Formula; Symmetry; Theory; Calculated band gap [eV]
BiSc4Ti3NbO16; P-1; r²SCAN; 2.43